Simulation summary

formula; case; theory; remark; stable charge across the gap of Ge [e]
P in the Ge dangling-bond site backed by two Ge and one O, near the interface between GeO2 and Ge(001); depth in Ge = 0.8 Å, relative to interface 1; TASK; "one site in one model; shallow levels aren't counted"; 0.00